Task: estimate the r2SCAN+rVV10 result for Ba6Sb2PN (P21/c).
Answer: volume 37.5 Å³ per atom